{"compound": "hafnium tungsten vanadium nitride HfWVN3", "space_group": "Imm2", "method": "PET-OMat-S (machine-learned potential)", "remark": "without LO-TO splitting", "highest-frequency Γ mode without LO–TO splitting [1/cm]": 623}
{"compound": "Ag3PO4", "space_group": "P-3m1", "system": "uniaxial strain ∥ [11-20]: +1%, transverse dimensions constant", "method": "DFT (PBEsol)", "E_strain [meV atom⁻¹]": 0.606, "σ (uniaxial, tension positive) [GPa]": 1.413}
{"compound": "CdI2-type SiS2", "method": "r²SCAN+rVV10", "calculated E_g [eV]": 1.70}
{"compound": "Zn6S5Te", "space_group": "Cm", "method": "vdW-DF2", "remark": "doubtful: it includes the strain energy of another functional's geometry", "formation enthalpy [eV per atom]": -0.81}